Calculated properties

We ran r2SCAN+rVV10 on initially bare Ta(110), after adsorbing 19.6 Cl per nm² (0.92 nm² cell) (remark: a rebuilt layer, which a real surface needn't reach; from a provisional projection) and found that its mean ICOHP per Cl-Ta bond, added Cl with 1 Ta neighbors is -5.75 eV and its avg. Cl-Ta bond order from ICOBI, added Cl on 1 Ta is 1.05.